First-principles data

[LDA] NaPO3 (R-3c), +3% biaxial strain in the (0001) plane, other dimensions held: calculated bandgap energy = 3.30 eV
[PBE] Fe7W (Im-3m, No. 229) (remark: doubtful: it includes the strain energy of another functional's geometry): formation energy = 0.05 eV atom⁻¹